* monoclinic WGeAs (1 0 -1) [C2/m, no. 12]: LDA surface energy γ 1.6 J/m²
* cubic IrAsTe (1 1 0) [P213, no. 198]: r2SCAN+rVV10 surface energy γ 1.7 J/m²
* CuPN2 [I-42d], (112) surface: r²SCAN (remark: may be polar) surface energy γ 1.6 J/m²
* rhombohedral Zr3N2 (11-26) [R-3c, no. 167]: r²SCAN surface energy γ 2.2 J/m²
* AuSi29N40 [P1], (001) surface: r²SCAN surface energy γ 2.1 J/m²
* tetragonal MgB2C2 (0 0 1) [I4/mcm, no. 140]: r²SCAN surface energy γ 1.0 J/m²
* Cu (3 3 1): r²SCAN surface energy γ 1.8 J/m²; vs experimental value: Cu (Fm-3m): mean surface energy = 1.67 J/m²
* LuZnGaO4 [R3m], (10-11) surface: r²SCAN surface energy γ 1.1 J/m²
* trigonal Ta2Be3 (01-11) [P-3m1, no. 164]: r²SCAN surface energy γ 2.7 J/m²
* monoclinic Cu5Ge2Se7 (2 0 -1) [C2, no. 5]: r²SCAN surface energy γ 0.4 J/m²
* rhombohedral Ga3O3(AsO4) [R3m, no. 160], (11-23) surface plane: r²SCAN (remark: may be polar) surface energy γ 1.4 J/m²
* tetragonal Ca2ZnSi2O7 (1 0 2) [P-421m, no. 113]: r²SCAN surface energy γ 1.1 J/m²
* cubic PtN2 (2 1 0) [Pa-3, no. 205]: r2SCAN+rVV10 surface energy γ 3.2 J/m²
* cubic LiB6 (1 1 0) [Pm-3m, no. 221]: r²SCAN surface energy γ 1.4 J/m²
* BaMgTe2 [Pnma], (103) surface: r²SCAN surface energy γ 0.4 J/m²
* orthorhombic Sr2Al6O11 (0 1 1) [Pnnm, no. 58]: r²SCAN (remark: may be polar) surface energy γ 1.8 J/m²
* triclinic Fe15Pt40As (0 1 0) [P1, no. 1]: r²SCAN surface energy γ 1.8 J/m²
* orthorhombic Y3Ni2Ge3 (0 4 1) [Cmcm, no. 63], spin polarisation off: r²SCAN surface energy γ 1.2 J/m²
* tetragonal CoNiSi4 (1 0 0) [P4/mmm, no. 123], spin polarisation off: r²SCAN surface energy γ 1.8 J/m²
* monoclinic VSe2I2 (1 1 1) [C2/m, no. 12]: r2SCAN+D4 surface energy γ 0.2 J/m²
* Rb2InGe4As7 [Cm], (010) surface: r2SCAN+rVV10 (remark: perhaps lowered by a distortion) surface energy γ 0.7 J/m²
* double perovskite Sr2ErMoO6 (1 1 1): r²SCAN surface energy γ 1.1 J/m²
* monoclinic MgV2O6 (0 0 1) [C2/m, no. 12]: r²SCAN surface energy γ 0.5 J/m²
* monoclinic In5Sn6 (0 1 0) [C2/m, no. 12]: RPBE surface energy γ 0.2 J/m²